Calculated properties

With DFT (PBEsol), we obtain for the band of the symmetric C-H stretch of CH3 bonded to N (6 modes per cell) at the reacting site before the step O-Mo(NMe2)3* → O-MoH(NMe2)2* + MeN=CH2 (earlier: Mo(NMe2)4 binds at O-H and loses NMe2 as HNMe2) on SiO<sub>2</sub>(101) (α-cristobalite, 4.9 single silanols/nm²) (computational cell 1.6 nm² in area) (remark: such values missed their lab check in r2SCAN+rVV10) a mean harmonic wavenumber weighted by IR intensity of 2891 cm-1.
With r2SCAN+rVV10, we obtain for the band of the Al-O stretch of OH bonded to two Al (mixed with the symmetric Mo-F stretch of F bonded to Mo; 3 modes per cell) at the reacting site after the step O-H* + MoF6 → O-MoF5* + HF on hydroxylated α-Al<sub>2</sub>O<sub>3</sub>(0001) slab bearing 15.3 bridging OH per square nanometer of surface (computational cell 1.4 nm² in area) (remark: such values missed their lab check in r2SCAN+rVV10; the product may have lower forms; less sure, as it couples to atoms that were held) a mean harmonic wavenumber weighted by IR intensity of 696 cm-1.
With hybrid DFT (HSE06), we obtain for a vacancy–C defect pair (Va<sub>W</sub>–C<sub>S</sub>) in 2H-tungsten disulfide (P6<sub>3</sub>/mmc) (2H polytype, at the measured lattice, charge -2, C1 symmetry, local vibrational mode: the 2nd highest of 4) a harmonic wavenumber of 791 cm-1.
With r2SCAN+rVV10, we obtain for the band of the Si-N stretch of NH2 bonded to Hf and Si (the higher in wavenumber of 2 such; 3 modes per cell) at the reacting site after the step N-H* + HfBr4 → N-HfBr3* + HBr on (0001)-oriented β-Si<sub>3</sub>N<sub>4</sub> with 6.0 NH<sub>2</sub> and 6.0 NH surface species per nm² (computational cell 1.5 nm² in area) (remark: such values missed their lab check in r2SCAN+rVV10; the product may have lower forms) a mean harmonic wavenumber weighted by IR intensity of 817 cm-1 and a harmonic frequency of the deuterated isotopologue (D replacing H) of 790 cm-1.
Calculations on a H–Ti defect pair (H<sub>i</sub>–Ti<sub>Ga</sub>) in beta-gallium(III) oxide (charge +1, at a 6-fold site of Ga, C1 symmetry, local vibrational mode: the highest of 2, mainly a stretch of O-H) with PBEsol at r2SCAN's lattice (remark: rough, as the stretch pulls hard on its neighbours) yield a harmonic wavenumber of 3035 cm-1.
Calculations on the band of the O-H stretch of OH bonded to three Mo (one mode per cell) at the reacting site after the step H2O → OH* + H* (H2O dissociates at a bond to H) on Mo(110)-(2×1)-O with O in threefold hollows at half-monolayer coverage (computational cell 1.1 nm² in area) with rev-vdW-DF2 (remark: such values missed their lab check in r2SCAN+rVV10; the product may have lower forms) yield a harmonic wavenumber of 3535 cm-1.
Calculations on a N–B defect pair (N<sub>Ge</sub>–B<sub>Ge</sub>) in germanium-I (at the measured lattice, charge 0, C3v symmetry, local vibrational mode: the 3rd highest of 3) with DFT (r2SCAN) yield a harmonic wavenumber of 352 cm-1, a vibrational wavenumber in the harmonic approximation using a cell with 64 sites and a single k point of 350 cm-1 and a harmonic vibrational frequency with the defect's ¹¹B replaced by ¹⁰B of 367 cm-1.
With DFT (PBEsol), we obtain for the band of the Al-Cl stretch of Cl bonded to Al (one mode per cell) at the reacting site before the step O-AlCl2* + H2O → O-AlCl(OH)* + HCl (earlier: AlCl3 monomer binds at O-H and loses Cl as HCl) on a-InGaZnO<sub>4</sub> with 6.9 surface OH sites per nm² (computational cell 1.2 nm² in area) (remark: such values missed their lab check in r2SCAN+rVV10; one small patch, and a learned potential made the glass) a harmonic wavenumber of 525 cm-1.
With DFT (PBEsol), we obtain for the band of the umbrella of CH3 bonded to C (2 modes per cell) at the reacting site after the step ZnEt* → Zn* + Et* (earlier: ZnEt2 dissociates at its bond to Et) on clean Ir(111) (computational cell 1.0 nm² in area) (remark: such values missed their lab check in r2SCAN+rVV10; the product may have lower forms) a mean harmonic wavenumber weighted by IR intensity of 1307 cm-1.
Calculations on a loss peak (mostly the Ge-H stretch of GeH bonded to Ge and two Si) in the infrared difference spectrum (after less before, reacting groups only, field normal to the surface, 20 cm-1 line width) of the step Br* + H* → HBr(g) (at the two atoms of one dimer (Ge-Br and Ge-H)) on otherwise H-covered Si(001)-2×1 (2.4 nm² cell) with r2SCAN+rVV10 (remark: the product may have lower forms) yield a harmonic wavenumber of 2087 cm-1.
Calculations on Si on the Y site in cubic yttria (Ia-3) (charge +2, C1 but nearly C2 symmetry, local vibrational mode: the 2nd highest of 4) with RPBE at r2SCAN's lattice (remark: its lab check passed, but had no case like this) yield a harmonic wavenumber of 759 cm-1.
With PBEsol at r2SCAN's lattice, we obtain for a Li–B defect pair (Li<sub>i</sub>–B<sub>Ga</sub>) in wurtzite gallium nitride (charge +1, Cs symmetry, local vibrational mode: the 3rd highest of 9, in a phonon gap) (remark: its lab check passed, but had no case like this) a harmonic wavenumber of 515 cm-1.
Calculations on a Hf–C defect pair (Hf<sub>Zr</sub>–C<sub>O</sub>) in monoclinic zirconium dioxide (charge +4, at a 3-fold site of O, C1 symmetry, local vibrational mode: the 3rd highest of 3) with HSE06 at r2SCAN's lattice (remark: its lab check passed, but had no case like this; the structure may be metastable in r2SCAN; may lie within the host's longitudinal optical band) yield a harmonic wavenumber of 863 cm-1.
With rev-vdW-DF2, we obtain for the band of the rock of CH3 bonded to Pt (mixed with the bend of CH bonded to two C and Pt; 5 modes per cell) at the reacting site after the step Pt(MeCp)Me3 → Pt(MeCp)Me2* + Me* on (2×2)-O/Ru(0001), 0.25 ML in hcp hollow sites (computational cell 1.0 nm² in area) (remark: such values missed their lab check in r2SCAN+rVV10; the product may have lower forms) a mean harmonic wavenumber weighted by IR intensity of 804 cm-1.
Calculations on the band of the Al-C stretch of C bonded to Al and O (one mode per cell) at the reacting site after the step Mo(CO)6 → Mo(CO)5* + CO* on clean Al(111) (computational cell 1.1 nm² in area) with r2SCAN+rVV10 (remark: such values missed their lab check in r2SCAN+rVV10; the product may have lower forms) yield a harmonic wavenumber of 397 cm-1.
Calculations on the band of the Hf-N stretch of N bonded to two C and Hf (mixed with the torsion of CH3 bonded to N; one mode per cell) at the reacting site after the step SiMe2(NMe2)2 → SiMe2(NMe2)* + NMe2* on bare monoclinic HfO2(-111) (1.3 nm² cell) with DFT (PBEsol) (remark: such values missed their lab check in r2SCAN+rVV10; the product may have lower forms; less sure, as it couples to atoms that were held) yield a harmonic wavenumber of 307 cm-1.